NiPd3Si4 (space group P21/m), (10-2) surface, no spin / DFT (r2SCAN) / γ_surf: 1.48 J/m2
(001) MgNiTiO(PO₄)₂ surface (space group Pnma) / r2SCAN+U / γ_surf: 1.04 J/m2
(010) FeSbTe surface (space group P2₁/c) / DFT (r2SCAN) / γ_surf: 0.65 J/m2
(21-31) LaSi₂ surface (space group P6/mmm) / DFT (r2SCAN) / γ_surf: 0.78 J/m2
PbSiF6 (space group P42/mcm), (001) surface / r2SCAN+rVV10 / γ_surf: 0.49 J/m2
(02-21) NF₃ surface (space group P-3) / r2SCAN+rVV10 (remark: perhaps lowered by a distortion) / γ_surf: 0.06 J/m2
(101) MgHg₂ surface (space group I4/mmm) / DFT (PBEsol) / γ_surf: 0.69 J/m2
(11-23) NaVO₃ surface (space group R-3) / r2SCAN+rVV10 / γ_surf: 0.59 J/m2
Ge3SiO8 (space group C2/m), (20-1) surface / DFT (r2SCAN) / γ_surf: 1.18 J/m2
(10-17) NaLiYScSeS₃ surface (space group R3m) / DFT (r2SCAN) / γ_surf: 0.50 J/m2
(111) LiBF₄ surface (space group Cmcm) / r2SCAN+rVV10 / γ_surf: 0.36 J/m2
(101) Rb₃Au₃Zn₄ surface (space group P2₁/m) / DFT (r2SCAN) (remark: perhaps lowered by a distortion) / γ_surf: 0.42 J/m2
(203) Ba₆SrBi₃F₈ surface (space group P4mm) / r2SCAN+rVV10 (remark: perhaps lowered by a distortion) / γ_surf: 0.62 J/m2
(010) HfTaWSb surface (space group Cmcm) / r2SCAN+rVV10 / γ_surf: 1.25 J/m2
(311) MnRuSn surface (space group F-43m) / DFT (r2SCAN) / γ_surf: 1.36 J/m2
MgNi (space group P4/mmm), (110) surface, no spin / DFT (r2SCAN) / γ_surf: 1.41 J/m2